Simulation summary

The (001) surface of WPt (Pmma) (5.0 Å thick film) was studied in PBE, where its near-Fermi-level density of states (DOS, window half-width ≈ 0.2 eV) equals 0.787 states/eV per atom.
Within PBE, the (110) surface of TaNbRu₂ (P4/mmm) (6.5 Å thick film) is found to have a near-Fermi-level density of states (DOS, window half-width ≈ 0.2 eV) of 0.917 states/eV per atom.